{"formula": "hexagonal Hf2 In1 N1", "sg": "P6_3/mmc", "xc": "HSE", "remark": "doubtful: it includes the strain energy of another functional's geometry", "enthalpy of formation [eV per atom]": -1.1}
{"formula": "monoclinic Ta2 Ti1 W8", "sg": "C2/m", "xc": "r²SCAN+SOC", "remark": "doubtful: it includes the strain energy of another functional's geometry", "enthalpy of formation [eV per atom]": -0.1}